Calculated properties

Formula  Space group  System  Functional  Remark  Energy of substitution [eV]
Mg3HfAu4  P4/mmm  Ag substituting for Mg (site 1 of 2), 1 in 12  hybrid DFT (HSE06)  -  1.02
Nb5Si3  P63/mcm  As substituting for Nb (8-fold site), 1 in 20  hybrid DFT (HSE06)  -  2.78
ZnO  F-43m  Fe substituting for Zn, 1 in 16  optPBE-vdW  -  1.19
ordered GeS0.375Se0.625  Pm  substitutional As impurity at the S site (site 2 of 3), 1 in 6  SOGGA  doubtful: it includes the strain energy of another functional's geometry  1.16